| crystal | system | theory | remark | result |
|---|---|---|---|---|
| amorphous In-Ga-Zn oxide (In:Ga:Zn = 3:2:1) | O atom (bonded to 1 In, 1 Ga and 1 Zn at 1.85 to 2.17 Å), defect-free, quenched sample 4 | HSE06 on r2SCAN geometries | such values missed their lab check; a learned potential made the glass | nuclear quadrupole coupling constant C_Q of ¹⁷O 5.76 MHz |
| In-Ga-Zn oxide (amorphous, 4:1:1 metal atomic ratio) | O atom (bonded to 1 In, 1 Ga and 1 Zn; 2.86 Å from the defect) at interstitial H (charge -1; as H on metal; nearest metals Ga at 1.6 Å, Zn at 1.8 Å, In at 2.5 Å, Zn at 2.7 Å and Ga at 3.1 Å) | r2SCAN | such values missed their lab check; a learned potential made the glass; usually not the lowest form at this charge; includes a lasting rearrangement of the glass | nuclear quadrupole coupling constant C_Q of ¹⁷O 3.95 MHz; electric-field-gradient (EFG) asymmetry η 0.78 |
| amorphous In-Ga-Zn oxide (In:Ga:Zn = 1:4:1) | O atom (bonded to 1 In, 1 Ga and 1 Zn; 3.31 Å from the defect) at an O vacancy holding one H (charge +1; as H on metal; the missing O was bonded to 1 In, 1 Ga and 1 Zn; nearest metals Ga at 1.9 Å, In at 2.2 Å, Zn at 2.2 Å, Ga at 3.4 Å and Ga at 3.6 Å) | HSE06 on r2SCAN geometries | such values missed their lab check; a learned potential made the glass | nuclear quadrupole coupling constant C_Q of ¹⁷O 6.31 MHz |
| amorphous In-Ga-Zn oxide (In:Ga:Zn = 5:1:6) | O atom (neighbours Ga at 1.94 Å (which has 5 O), In at 2.04 Å (6 O), In at 2.09 Å (5 O); 2.55 Å from the defect) at interstitial H (charge -1; as H on metal; nearest metals In at 1.8 Å, In at 1.9 Å, In at 2.8 Å, Ga at 3.1 Å and In at 3.5 Å) | r2SCAN | such values missed their lab check; a learned potential made the glass; usually not the lowest form at this charge; includes a lasting rearrangement of the glass | nuclear quadrupole coupling constant C_Q of ¹⁷O 5.10 MHz; electric-field-gradient (EFG) asymmetry η 0.53 |
| a-In-Ga-O (cation ratio In:Ga = 1:2) | O atom (bonded to 3 Ga at 1.84 to 1.91 Å), defect-free, melt-quenched sample 5 | r2SCAN | such values missed their lab check; a learned potential made the glass | nuclear quadrupole coupling constant C_Q of ¹⁷O 6.19 MHz; electric-field-gradient (EFG) asymmetry η 0.27 |
| a-In-Ga-O (cation ratio In:Ga = 1:1) | O atom (bonded to 2 In and 2 Ga; 3.01 Å from the defect) at an O vacancy (charge +2; the missing O was bonded to 2 In and 1 Ga; nearest metals In at 1.9 Å, In at 2.3 Å, Ga at 2.6 Å, Ga at 3.1 Å and In at 3.2 Å) | HSE06 on r2SCAN geometries | such values missed their lab check; a learned potential made the glass; the sign means little, as η is near 1 | nuclear quadrupole coupling constant C_Q of ¹⁷O 2.76 MHz |
| a-In-Ga-O (cation ratio In:Ga = 1:5) | O atom (bonded to 3 Ga; 2.72 Å from the defect) at an O vacancy holding two H (charge +2; as one H on metal and a hydroxyl; the missing O was bonded to 3 Ga; nearest metals Ga at 1.9 Å, Ga at 1.9 Å, Ga at 3.1 Å, Ga at 3.8 Å and Ga at 3.9 Å) | LAK on r2SCAN geometries | such values missed their lab check; a learned potential made the glass | nuclear quadrupole coupling constant C_Q of ¹⁷O 5.55 MHz |
| a-In-Zn-O (cation ratio In:Zn = 2:1) | O atom (bonded to 3 In and 1 Zn; 3.62 Å from the defect) at interstitial H (charge -1; as a hydroxyl; nearest metals In at 2.2 Å, In at 2.5 Å, Zn at 2.5 Å, In at 2.9 Å and Zn at 3.2 Å) | r2SCAN | such values missed their lab check; a learned potential made the glass; it may ionize in a larger cell; metals trap two of the electrons, and in HSE06 such forms are almost never as stable as charge +1 | nuclear quadrupole coupling constant C_Q of ¹⁷O 2.36 MHz; electric-field-gradient (EFG) asymmetry η 0.79 |
| a-In-Ga-O (cation ratio In:Ga = 3:1) | O atom (bonded to 3 In and 1 Ga; 2.19 Å from the defect) at interstitial H (charge -1; as a hydroxyl; nearest metals Ga at 2.4 Å, In at 2.6 Å, In at 2.7 Å, In at 2.8 Å and In at 2.9 Å) | r2SCAN | such values missed their lab check; a learned potential made the glass; metals trap two of the electrons, and in HSE06 such forms are almost never as stable as charge +1; includes a lasting rearrangement of the glass | nuclear quadrupole coupling constant C_Q of ¹⁷O -1.09 MHz; electric-field-gradient (EFG) asymmetry η 0.76 |
| a-In-Zn-O (cation ratio In:Zn = 5:1) | O atom (bonded to 4 In; 3.37 Å from the defect) at an O vacancy (charge +2; the missing O was bonded to 4 In; nearest metals In at 2.1 Å, In at 2.4 Å, In at 2.6 Å, In at 3.1 Å and In at 3.1 Å) | LAK on r2SCAN geometries | such values missed their lab check; a learned potential made the glass | nuclear quadrupole coupling constant C_Q of ¹⁷O -1.98 MHz |
| low-density non-crystalline InGaZnO$_4$ (mass density 5.53 g/cm³) | O atom (bonded to 1 In and 2 Ga; 3.13 Å from the defect) at an O vacancy holding two H (charge 0; as two H on metals; the missing O was bonded to 3 In and 1 Ga; nearest metals Ga at 1.9 Å, In at 2.3 Å, In at 2.4 Å, In at 2.8 Å and Zn at 3.3 Å) | LAK on r2SCAN geometries | such values missed their lab check; a learned potential made the glass; includes a lasting rearrangement of the glass | nuclear quadrupole coupling constant C_Q of ¹⁷O 3.87 MHz |
| amorphous Ga-Zn oxide (Ga:Zn = 2:1) | O atom (bonded to 3 Ga and 1 Zn; 2.62 Å from the defect) (the lower in coupling of 2 such) at an O vacancy holding two H (charge 0; as two H on metals; the missing O was bonded to 2 Ga and 1 Zn; nearest metals Ga at 1.7 Å, Ga at 1.9 Å, Zn at 2.0 Å, Zn at 3.0 Å and Ga at 3.1 Å) | r2SCAN | such values missed their lab check; a learned potential made the glass | nuclear quadrupole coupling constant C_Q of ¹⁷O -3.23 MHz; electric-field-gradient (EFG) asymmetry η 0.56 |
| In-Ga-Zn oxide (amorphous, 10:1:1 metal atomic ratio) | O atom (bonded to 4 In at 2.15 to 2.33 Å), defect-free, melt-quenched sample 6 | HSE06 on r2SCAN geometries | such values missed their lab check; a learned potential made the glass | nuclear quadrupole coupling constant C_Q of ¹⁷O -1.67 MHz |
| a-In-Ga-O (cation ratio In:Ga = 2:1) | O atom (bonded to 2 In and 1 Ga at 1.86 to 2.11 Å), defect-free, melt-quenched sample 6 | HSE06 on r2SCAN geometries | such values missed their lab check; a learned potential made the glass | nuclear quadrupole coupling constant C_Q of ¹⁷O 4.90 MHz |
| In-Ga-Zn oxide (amorphous, 1:3:6 metal atomic ratio) | O atom (bonded to 1 Ga and 2 Zn at 1.82 to 1.93 Å), defect-free, melt-quenched sample 6 | HSE06 on r2SCAN geometries | such values missed their lab check; a learned potential made the glass | nuclear quadrupole coupling constant C_Q of ¹⁷O 5.00 MHz |
| a-In-Zn-O (cation ratio In:Zn = 1:2) | O atom (bonded to 4 Zn; 3.01 Å from the defect) at an O vacancy holding one H (charge -1; as H on metal; the missing O was bonded to 2 In and 2 Zn; nearest metals Zn at 1.9 Å, In at 1.9 Å, Zn at 2.4 Å, In at 2.6 Å and Zn at 3.0 Å) | r2SCAN | such values missed their lab check; a learned potential made the glass; it may ionize in a larger cell; metals trap two of the electrons, and in HSE06 such forms are almost never as stable as charge +1 | nuclear quadrupole coupling constant C_Q of ¹⁷O -3.75 MHz; electric-field-gradient (EFG) asymmetry η 0.80 |
| a-In-Zn-O (cation ratio In:Zn = 1:1) | O atom (bonded to 3 In at 2.11 to 2.14 Å), defect-free, melt-quenched sample 6 | HSE06 on r2SCAN geometries | such values missed their lab check; a learned potential made the glass | nuclear quadrupole coupling constant C_Q of ¹⁷O 4.45 MHz |
| In-Ga-Zn oxide (amorphous, 2:1:3 metal atomic ratio) | O atom (bonded to 1 In and 2 Ga; 1.85 Å from the defect) at an O vacancy (charge +2; the missing O was bonded to 2 Ga and 1 Zn; nearest metals Ga at 1.4 Å, Zn at 2.2 Å, Ga at 2.5 Å, Zn at 2.7 Å and Zn at 2.8 Å) | LAK on r2SCAN geometries | such values missed their lab check; a learned potential made the glass; includes a lasting rearrangement of the glass | nuclear quadrupole coupling constant C_Q of ¹⁷O 4.75 MHz |
| In-Ga-Zn oxide (amorphous, 1:2:1 metal atomic ratio) | O atom (bonded to 2 In and 2 Zn; 2.99 Å from the defect) at an O vacancy holding one H (charge +1; as H on metal; the missing O was bonded to 2 Ga and 1 Zn; nearest metals Ga at 1.7 Å, Zn at 2.2 Å, Ga at 2.9 Å, Ga at 3.0 Å and Zn at 3.3 Å) | HSE06 on r2SCAN geometries | such values missed their lab check; a learned potential made the glass; includes a lasting rearrangement of the glass; the sign means little, as η is near 1 | nuclear quadrupole coupling constant C_Q of ¹⁷O 1.71 MHz |
| a-In-Zn-O (cation ratio In:Zn = 1:3) | O atom (bonded to 1 In and 3 Zn at 1.98 to 2.13 Å), defect-free, melt-quenched sample 5 | HSE06 on r2SCAN geometries | such values missed their lab check; a learned potential made the glass | nuclear quadrupole coupling constant C_Q of ¹⁷O -3.89 MHz |
| a-Ga-Zn-O (cation ratio Ga:Zn = 1:2) | O atom (bonded to 2 Ga and 2 Zn; 3.74 Å from the defect) at an O vacancy with one H 4.0 Å away (charge -1; as H on metal; the missing O was bonded to 1 Ga and 2 Zn; the metals nearest to the vacant site are Zn at 1.4 Å, Zn at 1.7 Å, Ga at 2.1 Å, Ga at 3.1 Å and Zn at 3.2 Å) | LAK on r2SCAN geometries | such values missed their lab check; a learned potential made the glass; metals trap two of the electrons, and in HSE06 such forms are almost never as stable as charge +1 | nuclear quadrupole coupling constant C_Q of ¹⁷O -3.63 MHz |
| amorphous Ga-Zn oxide (Ga:Zn = 1:1) | O atom (bonded to 1 Ga and 2 Zn; 2.98 Å from the defect) at an O vacancy with one H 2.2 Å away (charge -1; as H on metal; the missing O was bonded to 1 Ga and 3 Zn; the metals nearest to the vacant site are Zn at 1.5 Å, Zn at 1.9 Å, Zn at 2.1 Å, Ga at 2.3 Å and Ga at 3.4 Å) | HSE06 on r2SCAN geometries | such values missed their lab check; a learned potential made the glass; the structure isn't a minimum in HSE06; metals trap two of the electrons | nuclear quadrupole coupling constant C_Q of ¹⁷O 4.85 MHz |
| a-Ga-Zn-O (cation ratio Ga:Zn = 5:1) | O atom (bonded to 3 Ga at 1.86 to 1.89 Å), defect-free, melt-quenched sample 8 | r2SCAN | such values missed their lab check; a learned potential made the glass | nuclear quadrupole coupling constant C_Q of ¹⁷O 5.55 MHz; electric-field-gradient (EFG) asymmetry η 0.23 |
| a-Ga-Zn-O (cation ratio Ga:Zn = 1:5) | O atom (bonded to 2 Ga and 1 Zn at 1.79 to 2.12 Å), defect-free, melt-quenched sample 5 | HSE06 on r2SCAN geometries | such values missed their lab check; a learned potential made the glass | nuclear quadrupole coupling constant C_Q of ¹⁷O 5.41 MHz |